polar orthorhombic HfO$_2$ (space group 29) with cation-site Al at 6.25% and compensating O vacancies on 1.56% of the O sublattice, -3% biaxially strained (001) film, disorder represented by a single Hf$_{30}$Al$_2$O$_{63}$ SQS, concerted polarization flip along the tetragonal pathway by DFT (PBEsol) (remark: the same calculation in r2SCAN+rVV10 missed its lab check; real films switch at far lower fields) => intrinsic coercive field from the path's steepest slope (forward) 14.7 MV/cm, intrinsic coercive field from the path's steepest slope (backward) 13.5 MV/cm